orthorhombic Y11Co4Al9 (#65) was studied in r2SCAN, where its volume equals 21.7 Å^3/atom. trigonal TlAgBiBr6 (#163) was studied in r2SCAN+rVV10, where its volume equals 32.6 Å^3/atom. Within r2SCAN, tetragonal Zr4PdSi (#124) is found to have a volume of 19.8 Å^3/atom. Within r2SCAN, tetragonal MnFePd14 (#123) is found to have a volume of 14.8 Å^3/atom. Within r2SCAN, L10 PdPt (P4/mmm) is found to have a volume of 15.1 Å^3/atom. orthorhombic Sm5Rh4 (#62) was studied in r2SCAN, where its volume equals 23.0 Å^3/atom. tetragonal Nb5Cr4Ru (#123) was studied in r2SCAN, where its volume equals 15.1 Å^3/atom. ZrTiS4 (P-3m1) was studied in r2SCAN+rVV10, where its volume equals 21.1 Å^3/atom. hexagonal Ag2Mo3OSe6 (#189) was studied in r2SCAN, where its volume equals 19.6 Å^3/atom. monoclinic ZrNi3Zn9 (#12) was studied in r2SCAN, where its volume equals 13.6 Å^3/atom. orthorhombic Ra3ThSe7 (#44) was studied in r2SCAN+rVV10, where its volume equals 33.2 Å^3/atom. monoclinic Ag5Si2S7 (#9) was studied in r2SCAN, where its volume equals 21.4 Å^3/atom.